AlZnIr2Fe2Hf2 [No. 115] by r²SCAN => V/N 15.1 Å³/atom
CsAlS3 [Cc] by r²SCAN+rVV10 => V/N 28.6 Å³/atom